Calculated properties

At the HSE level, O6 Ru1 Sc1 Sr2 [I4/m] shows a calculated band gap of 2.08 eV.
At the r²SCAN level, Sr5Sn2P6 [Pbam] shows a calculated band gap of 0.39 eV.
According to GGA-PBE, gadolinium titanium oxide (GdTiO$_{3}$) [#62] has a calculated band gap of 0.00 eV.
According to r2SCAN+rVV10, Cs2Co2O5 [R-3m] has a calculated band gap of 1.29 eV.
At the HSE level, cubic antiperovskite Ca$_{3}$BiN shows a calculated band gap of 1.03 eV.
According to HSE, M'-type lutetium tantalate has a calculated band gap of 5.79 eV.
According to HSE, ordered LiI$_{0.75}$Br$_{0.25}$ [#121] has a calculated band gap of 5.36 eV.
According to r2SCAN+rVV10, the Ba-Pd-Ga-Sn compound Ba$_{2}$Pd$_{4}$GaSn [#25] has a calculated band gap of 0.00 eV.
At the an optimally tuned hybrid with spin-orbit coupling level, arsenic dioxide [#62] shows a calculated band gap of 6.60 eV.
At the r2SCAN+rVV10 level, NaCaGaN2 [P2/m] shows a calculated band gap of 0.81 eV.
At the HSE level, lithium beryllium nitride (LiBeN) [#14] shows a calculated band gap of 3.22 eV.
According to HSE, cesium hexachlorogermanate [#225] has a calculated band gap of 3.46 eV.